With rev-vdW-DF2, we obtain for the band of the symmetric Si-C stretch of CH3 bonded to Si (mixed with the symmetric Si-O stretch of O bonded to two Si; one mode per cell) at the reacting site before the step O-SiMe3* + GaMe3 → O-GaMe2* + SiMe4 (earlier: SiMe3(NMe2) binds at O-H and loses NMe2 as HNMe2) on (101) surface of α-cristobalite SiO2 with 4.9 Q³ silanols/nm² (1.6 nm² cell) an average length of the bonds undergoing the stretching vibration of 1.871 Å.